orthorhombic ScPd3Au2 [Cmmm, No. 65]; r2SCAN; magnitude of CQ(Au) 154 MHz; highest zero-field quadrupole resonance frequency of the Au nuclei 78.9 MHz